DFT results

Formula  Space group  System  Functional  Result
AuCu3-type ScIn3  Pm-3m  (221)-oriented surface  r2SCAN  work function 4.00 eV
tetragonal Ge2 Ir2 La1  P4/nmm  (100)-oriented surface  r2SCAN+rVV10  work function 4.10 eV
MgCdSn2P4  I-4  -  HSE06+D3  volume 24.2 Å³/atom
tetragonal Al2 Ca3 O6  I4/mmm  element: O  r2SCAN, harmonic  root-mean-square displacement of O along one axis at 298 K by r2SCAN 0.085 Å